First-principles data

Ru on As's site in As2Se3 [C2/m] (on the 4i site with 6 Se neighbours at a mean 2.68 Å) was studied in G0W0 from r2SCAN + r2SCAN+rVV10 relaxation energies (remark: less sure for a partly filled d or f shell; not converged with the cell's size; not checked against measurements), where its E(0/-) - E_VBM equals 0.66 eV.
Within dielectric-dependent range-separated hybrid r2SCAN, interstitial Si inside the layer in free-standing monolayer 2H-WS2 (remark: the same atoms are lower as another defect; such values missed their lab check) is found to have an E(+/0) - E_VBM of 0.74 eV, an E_CBM - E(+/0) of 2.19 eV, an absolute (+1/0) transition level (vacuum level = 0) of -5.69 eV, an E(0/-) - E_VBM of 2.56 eV, an E_CBM - E(0/-) of 0.37 eV and an absolute (0/-1) transition level (vacuum level = 0) of -3.87 eV.
Ta(Mo) in 2H-MoS2 was studied in DD-RSH-CAM (remark: spin-orbit coupling matters here, and is left out; may be too deep; less sure for a partly filled d or f shell; this method missed its lab check), where its E(0/-) - E_VBM equals 0.16 eV and its E_CBM - E(0/-) equals 1.30 eV.
Within HSE, As(i) in HfZrO4 [P-1] (ordered phase of the alloy) (remark: a lower state may be missing; the host's gap may be too narrow; this method missed its lab check) is found to have an E(3+/+) - E_VBM of 3.02 eV, an E_CBM - E(3+/+) of 2.43 eV, an E(+/-) - E_VBM of 4.16 eV, an E_CBM - E(+/-) of 1.29 eV, an E(-/3-) - E_VBM of 4.42 eV and an E_CBM - E(-/3-) of 1.02 eV.
Mn on Ga's site in InGaZnO4 [P2/m] (with its cations ordered, in its lowest form at each charge) was studied in r²SCAN (remark: one charge would lose its carrier to a band; not checked against measurements), where its E(0/-) - E_VBM equals 2.33 eV, its rate of change with pressure of ET − EV for the (0/-1) level equals 24 meV/GPa and its pressure dependence of the (0/-1) level depth below EC, d(EC − ET)/dP equals -4 meV/GPa.
H(i) in rhombohedral YOF was studied in HSE (remark: a lower state may be missing; the host's gap may be too narrow), where its E(+/-) - E_VBM equals 4.00 eV and its E_CBM - E(+/-) equals 2.63 eV.
a V_Mo substitution paired with a neighbouring Se vacancy in unsupported monolayer 2H-MoSe2 was studied in r2SCAN+rVV10 + spin-orbit coupling (remark: such values missed their lab check), where its E(-/2-) - E_VBM equals 2.00 eV, its E_CBM - E(-/2-) equals -0.54 eV and its absolute (-1/-2) transition level (vacuum level = 0) equals -3.48 eV.
Within HSE, O(i)-F(i) in Ge (lowest-energy structure taken separately for each charge) is found to have an E(+/-) - E_VBM of 0.20 eV, a rate of change with pressure of ET − EV for the (+1/-1) level of -29 meV/GPa and a pressure dependence of the (+1/-1) level depth below EC, d(EC − ET)/dP of 80 meV/GPa.